Computed values

Within MACE-MPA-0 (machine-learned potential), tetragonal Ni2PtGe (I-4m2, no. 119) is found to have an elastic constant C44 of 57.97 GPa, an isotropic Poisson ratio (VRH) of 0.396, an isotropic aggregate VP of 4.459 km/s, a transverse sound velocity vt of the polycrystalline aggregate of 1.852 km/s and a ΘD (elastic) of 267.0 K.